Computed values

MnFe2HfSbP6O24 (space group P1)
functional: r²SCAN+U
crystallographic density Dx: 3.85 g/cm3
energy relative to competing phases: 34 meV/atom

ReWLa2N6 (space group R-3)
functional: r2SCAN meta-GGA
crystallographic density Dx: 9.74 g/cm3
energy relative to competing phases: 15 meV/atom
electronic DOS g(EF): 0.16 per eV per atom

Ta3Y2Ge4 (space group Pnma)
functional: r2SCAN meta-GGA
crystallographic density Dx: 10.00 g/cm3
energy relative to competing phases: -51 meV/atom
cohesive energy: 6.01 eV atom⁻¹
electronic DOS g(EF): 0.29 per eV per atom

Bi2Ag4O5 (space group Pnna)
functional: r2SCAN meta-GGA
crystallographic density Dx: 8.48 g/cm3
energy relative to competing phases: 6 meV/atom
cohesive energy: 3.42 eV atom⁻¹